First-principles data

Compound & System & Functional & Remark & Core-level Hf 4f7/2 binding energy (from the vacuum level of the adsorbate-free surface, calibrated to one measured line) [eV] \\
\hline
fluorinated m-HfO2(-111) at a coverage of 18.3 F atoms nm⁻² & surface Hf atom (bonded to 3 O and 4 F, and to S of the adsorbate; 2.1 Å below the adsorbate-free surface's top heavy atom) beside intact adsorbed MeSH, coverage 0.76 per nm² & HSE06 ΔSCF on r²SCAN+rVV10 geometries & its lab check passed, but had no case like this; the surface is metastable, as it has a lower form; its calibration, in a metal, may not carry over; a bond of the surface opens; less sure for a transition metal in a compound & 24.81 \\
non-crystalline Si2N2O with 1.7 NH2, 3.4 OH and 3.4 NH terminations per nm² & Hf atom (bonded to 4 Cl, and to 2 N of the surface) of intact adsorbed HfCl4, coverage 0.85 per nm² & PBEsol ΔSCF on r²SCAN+rVV10 geometries & its lab check passed, but had no case like this; one small patch, and a learned potential made the glass; the surface is metastable, as it has a lower form; its calibration, in a metal, may not carry over; less sure for a transition metal in a compound & 21.80 \\
zinc-blende ZnS(110) with 1 H2S per top Zn (⅓ dissociated into SH and H) & Hf atom (in Cl4Hf; bonded to 4 Cl, and to 2 S of the surface) of reacted HfCl4 (turned into Cl4H2HfS (with H2S from the slab, on S and Zn)), coverage 0.82 per nm² & r²SCAN ΔSCF on r²SCAN+rVV10 geometries & its lab check passed, but had no case like this; the surface is metastable, as it has a lower form; its calibration, in a metal, may not carry over; other products may be lower; less sure, as electrons probably drifted into a level that the hole pulls down; less sure for a transition metal in a compound & 22.14 \\
β-phase Si3N4(0001) with F and NH densities of 6.0 and 6.0 per nm² & Hf atom (bonded to 4 O, and to F of the surface) of intact adsorbed Hf(OMe)4, coverage 0.67 per nm² & PBEsol ΔSCF on r²SCAN+rVV10 geometries & its lab check passed, but had no case like this; its calibration, in a metal, may not carry over; at best metastable, as a reacted form is lower; less sure for a transition metal in a compound & 21.05 \\